DFT results

We ran r2SCAN meta-GGA on Ga2S2Te (I4_1md, #109) (+1.5% equibiaxial strain in (110)) and found that its static dielectric constant is 8.